First-principles data

| Formula | Space group | Case | Functional | Remark | Result | experiment |
|---|---|---|---|---|---|---|
| TiTaNbRu₃ | P4mm | neutral Nb_Ta defect, 24-atom supercell, referenced to the pure elements | MACE-MPA-0 (machine-learned potential) | - | formation energy 0.34 eV | - |
| Ir5GaAl4 | P4/mmm | neutral Ir vacancy (site 1 of 3), 40-atom cell | r2SCAN+D3(BJ)-ATM | - | DOS near E_F (about ±0.4 eV) 0.218 states/eV per atom | - |
| SrMgAu₅ | I4̄m2 | - | DFT (PBEsol) | - | second-order elastic constant C33 178.2 GPa; second-order elastic constant C44 21.65 GPa; Poisson's ratio (Voigt–Reuss–Hill average) 0.376; v_L (polycrystal) 3.221 km s⁻¹; v_t (polycrystal) 1.434 km s⁻¹; Debye temperature from elastic constants 178.6 K | - |
| TiNbMo₂N₄ | P6̄m2 | (112̄0) facet, 7.1 Å thick film | DFT (r2SCAN) | - | surface energy σ 2.71 J/m² | - |
| Ti2HgCl4 | C2/m | - | BEEF-vdW | doubtful: it relaxed to a cell whose proportions differ from the given one's by over 8% | compression modulus 14 GPa | - |
| Na₂ScSbTe₄ | P2/m | Sn_Sb defect, site fraction 1/4 | r2SCAN+rVV10 | - | ΔE_sub -0.09 eV | - |
| Li2ZnSnSe4 | Pc | Na substituting for Li (site 1 of 2), 1 in 8 | DFT (r2SCAN) | - | calculated width of the largest electronic gap close to E_F 2.062 eV; calculated energy separation between the highest filled and lowest empty states 2.062 eV | undoped Li2ZnSnSe4 (monoclinic, Pc): band gap = 2.0 eV |
| BaMgS₂ | Pnma | (1 0 0) facet, 3.6 Å thick film | DFT (PBEsol) | - | ionization potential 4.71 eV | - |
| Ba₂H₃I | P3̄m1 | (112̄0) facet, 6.7 Å thick film | DFT (LDA) | doubtful: it includes the strain energy of another functional's geometry | surface energy σ 0.53 J/m² | - |
| ZrSiO₄ | I4₁/amd | Cd_Zr defect, site fraction 1/6 | BEEF-vdW | doubtful: it includes the strain energy of another functional's geometry | ΔE_sub 11.49 eV | - |
| Sc2Ir6B | Fm-3m | - | DFT (r2SCAN) | - | V/N 14.3 A^3/atom | - |
| TaRhSi | Pnma | - | DFT (LDA) | - | DOS near E_F (about ±0.4 eV) 0.353 states/eV per atom | - |
| Li₁₂TaBi₃O₁₆ | R3m | - | SCAN | doubtful | hole effective mass (harmonic mean over directions) 2.737 m_0 | - |
| Y3PtAuAgIn3 | P3 | neutral In-on-Y antisite, 27-atom cell | hybrid DFT (HSE06) | - | DOS near E_F (about ±0.4 eV) 0.338 states/eV per atom | - |
| Ge₈SSe₂Te₅ | Pm | neutral Se_Te defect (site 5 of 5), 32-atom host supercell | hybrid DFT (HSE06) | - | average outward movement of the atoms coordinating the defect site -0.063 Å; maximum host-atom displacement 0.119 Å | - |
| W₂MoGe₂Si₄ | I4mm | neutral W_Ge defect (next to 4 Mo, 5 Si and 1 W), 36-atom supercell, referenced to the pure elements | DFT (PBEsol) | - | formation energy 2.95 eV | - |
| corundum-type Ti₂O₃ | R3̄c | - | DFT (PBEsol) | - | DOS near E_F (about ±0.4 eV) 0.587 states/eV per atom | - |
| AsS₂ | C2 | two-dimensional (2D) nanosheet, 3-layer slab | mTASK | - | E_vac − E_CBM 2.76 eV | - |
| CuCoS₂ | R3̄m | (112̄0) facet, 14.9 Å thick film | DFT (PBEsol) | - | WF 5.40 eV | - |
| MgCd₃Te₄ | I4̄2m | - | AM05 | - | calculated width of the largest electronic gap close to E_F 1.182 eV; calculated energy separation between the highest filled and lowest empty states 1.182 eV | - |
| Li₆CuB₄O₁₀ | P1 | neutral Vac_O defect (site 4 of 10), 42-atom supercell, referenced to the pure elements | DFT (r2SCAN) | doubtful: it includes the strain energy of another functional's geometry | formation energy 5.37 eV | - |
| La₃Au₈Al₃ | P1̄ | neutral Au_Al defect (8-fold site), 28-atom host supercell | DFT (r2SCAN) | - | average outward movement of the atoms coordinating the defect site 0.152 Å; maximum host-atom displacement 0.289 Å | - |
| Zr₂MoGe₆ | C222 | neutral Vac_Mo defect, 36-atom host supercell | DFT (PBEsol) | - | DOS near E_F (about ±0.4 eV) 0.373 states/eV per atom | - |
| HfPd₃Ga₂ | P3̄m1 | - | hybrid DFT (HSE06) | - | DOS near E_F (about ±0.4 eV) 0.344 states/eV per atom | - |